First-principles data

| Compound | Symmetry | System | Functional | Remark | Result | experiment |
|---|---|---|---|---|---|---|
| CuCdGaS3 | C222_1 | - | r2SCAN+rVV10 | - | magnetic moment per atom 0.00 μB/atom | - |
| tristrontium aluminate | I4/mmm | - | HSE06 | - | computed minimum direct band gap 3.87 eV | Sr3Al2O6 (Pa-3): band gap 6.3 eV |
| Cs2BeO2 | P2_1/c | ion: Cs, by: vacancy, directions: 1 | r2SCAN (on a learned potential's structures, which DFT didn't relax again where its forces were small, with any size correction from that potential's own relaxations) | - | migration energy for vacancy-mediated Cs diffusion along the most favorable pathway 0.19 eV | - |
| DyAl | Pm-3m | - | r2SCAN | 4f moments left out | magnetic moment per atom 0.00 μB/atom | - |
| WO(PO4) | C2/c | - | r2SCAN+U | - | magnetic moment per atom 0.00 μB/atom | - |
| HfWN2 | P4/mmm | no spin | r2SCAN | - | shear modulus G 107 GPa; Young modulus 290 GPa | - |
| ordered In1.5Al0.5F3 | Immm | - | r2SCAN | - | formation energy from the elements -2.59 eV/atom | - |
| Cs2Mg2Te3 | C2/m | - | r2SCAN+rVV10 | - | magnetic moment per atom 0.00 μB/atom | - |
| BaSiTeO6 | P312 | - | HSE06 | - | computed band gap Eg 5.33 eV | - |
| Ti5SnSb2 | I4/mcm | (112) surface | r2SCAN | - | WF 3.71 eV | - |
| NaAlH4 | I41/a | - | r2SCAN | - | formation energy from the elements -0.21 eV/atom | formation enthalpy -115.5 kJ/mol (298 K) |
| Zn2VO4 | P4122 | - | r2SCAN+rVV10 | - | mean atomic volume 10.5 A^3/atom | - |